First-principles data

compound & space group & case & method & result \\
\hline
cubic Nb3In & Pm-3n, #223 & Cu substitutional on Nb (Cu_Nb), 1 in 24 & r2SCAN+rVV10 & DOS near EF (about ±0.4 eV) 1.015 states/eV per atom \\
L12 TaRh3 & Pm-3m & Pt substituting for Ta, 1 in 8 & r2SCAN+SOC & DOS near EF (about ±0.4 eV) 0.738 states/eV per atom \\
rhombohedral Mg4Ta3TiN8 & R-3m, #166 & - & PBEsol & DOS near EF (about ±0.4 eV) 0.269 states/eV per atom \\
Ca5Ag3 & Fmmm & neutral Ca-on-Ag antisite (9-fold site), 32-atom cell & PBEsol & DOS near EF (about ±0.4 eV) 0.764 states/eV per atom \\
A15 Mo3Al & Pm-3n, #223 & Sn substitutional on Mo (Sn_Mo), 1 in 24 & optB88-vdW & DOS near EF (about ±0.4 eV) 0.528 states/eV per atom \\
monoclinic molybdenum diarsenide & C2/m, #12 & Ca substitutional on Mo (Ca_Mo), 1 in 12 & PBEsol & DOS near EF (about ±0.4 eV) 0.389 states/eV per atom \\
Co3Cu & P4/mmm & neutral Co vacancy (next to 12 Co), 32-atom cell & PBEsol & DOS near EF (about ±0.4 eV) 1.121 states/eV per atom; near-EF spin polarization -65.69 %; net spin magnetisation per cell 37.19 μB; maximum site-projected spin moment 1.709 μB \\
Ru4Co9Cu & P3m1 & - & LDA & DOS near EF (about ±0.4 eV) 1.158 states/eV per atom; near-EF spin polarization -14.28 %; maximum site-projected spin moment 1.663 μB \\